Simulation summary

Q: What does r²SCAN give for ZnAg5Nb2S8 (C222) (far pair)?
A: The shortest distance between the two Zn atoms is 5.966 Å.

Q: What does r²SCAN give for triclinic Zn₂Si₃₃C₃₅ (P1) (closely spaced impurity pair)?
A: The shortest distance between the two Zn atoms is 2.947 Å.